Computed values

[r²SCAN] In4GaP4As in I-4m2, at 0.5 GPa: average volume per atom = 25 Å3/atom
[HSE] Ag₃Cd in P6̄m2 (remark: doubtful): mean Fermi velocity ⟨vF⟩ = 13.84 10⁵ m/s
[r²SCAN-L] LT-PtTiGe, pressure: 6 GPa: calculated direct band gap = 1.876 eV
[r²SCAN] SrCoO6I in P312, on the lattice of SrRhO6I (remark: without LO-TO splitting): top zone-centre optical mode = 674 cm-1
[GAM] AuNb₂C in R3̄m: average volume per atom = 15 Å3/atom
[DFT-LDA] GaCuPdIr in F4̄3m, pressure: 5 GPa: density of states within about 0.2 eV of the Fermi energy = 0.331 states/eV per atom, mean Fermi velocity ⟨vF⟩ = 5.888 10⁵ m/s
[GGA-PBEsol] CsBrF₂ in P6₃/mmc (remark: without LO-TO splitting): top zone-centre optical mode = 500 cm-1
[GGA-PBEsol] PbGeSi₄ in Cm: average volume per atom = 23 Å3/atom
[r²SCAN] NbHfSi₂C₄ in P3m1, -0.75% biaxial strain parallel to (0001): lowest zone-centre optic mode frequency (negative when imaginary) = 52.91 cm-1
[HSE12] La₃AsP in C2/m: calculated electronic band gap = 0.0 eV
[DFT-LDA] ZnSrSb in C2/m: hole effective mass mh* harmonically averaged over directions = 0.340 m₀, Hill shear modulus = 19.33 GPa, Young's modulus (Voigt–Reuss–Hill average) = 51.67 GPa, Poisson's ratio (Voigt–Reuss–Hill average) = 0.336, longitudinal acoustic velocity (polycrystalline average) = 3.743 km/s
[GGA-PBEsol] Pb3GeTe8 in P422: average volume per atom = 31 Å3/atom
[rVV10] ZrIn₂F₆ in P3̄m1 (remark: without LO-TO splitting): top zone-centre optical mode = 546 cm-1
[DFT-LDA] Al₆PtGe₂ in P6̄2m: average volume per atom = 16 Å3/atom
[WC] SnBe₂GeAs₄ in I4̄, +1% biaxial strain parallel to (001): calculated direct band gap = 0.826 eV
[HSE] SnW in P6/mmm: calculated electronic band gap = 0.0 eV
[mBEEF] Ag₂MgGeS₄ in P4̄2m: ΔEf = -0.6 eV/atom
[GGA-PBEsol] orthorhombic InYO₃, +3% (001) biaxial strain, out-of-plane dimension fixed: total energy per atom referenced to zero strain = 24.84 meV/atom, average in-plane normal stress (+ tensile, − compressive) = 9.611 GPa
[r²SCAN] fcc Ir, uniaxial ε_[111] = -2.25%, ε⊥ = 0: product of resistivity and electron mean free path in the ab plane = 3.640 10⁻¹⁶ Ω m², product of resistivity and electron mean free path along the c direction = 3.800 10⁻¹⁶ Ω m², total energy per atom referenced to zero strain = 17.28 meV/atom, σ (uniaxial, tension positive) = -18.11 GPa
[HSE] Pb6HgS6Se in R3m: calculated direct band gap = 1.637 eV
[GGA-PBEsol] CdGa4Bi4S in R3m: average volume per atom = 30 Å3/atom
[rVV10] Sn₂GeSSe₅ in P3m1: calculated electronic band gap = 0.0 eV
[PET-OMAD-S (machine-learned potential)] PtK₂P₂ in Cmcm: lowest zone-centre optic mode frequency (negative when imaginary) = 48.48 cm-1
[HSE] Sr₂RbO₆I in R3̄: calculated electronic band gap = 4.5 eV
[HSE06+D3(BJ)] V2S in P4/nmm (remark: without LO-TO splitting): top zone-centre optical mode = 437 cm-1
[PET-OMat-S (machine-learned potential)] BaSr2CaSe2S2 in P2/m: transverse elastic wave velocity in the polycrystal = 2.647 km/s, elastic Debye temperature θD = 280.9 K
[BLYP] RuTa₂ in I4/mmm: product of resistivity and electron mean free path in the ab plane = 7.326 10⁻¹⁶ Ω m², product of resistivity and electron mean free path along the c direction = 11.63 10⁻¹⁶ Ω m²
[r²SCAN+D3(BJ)-ATM+SOC] W₂HfO₈ in P3̄m1, -0.8% biaxial strain parallel to (0001): total energy per atom referenced to zero strain = 0.804 meV/atom, average in-plane normal stress (+ tensile, − compressive) = -0.999 GPa
[vdW-DF3-opt1] BiMgCaI in R3̄m: calculated electronic band gap = 1.4 eV
[r²SCAN] Zr₃BN in R3̄: ρ(300 K) = 108 μΩ·cm
[r²SCAN] RhPdYMg in F4̄3m, using the MgYPdAg cell parameters: λ = 0.289, mean free path le of conduction electrons at room temperature = 8.950 nm
[r²SCAN+D4] CuBSSe in I2₁2₁2₁: ΔEf = -0.3 eV/atom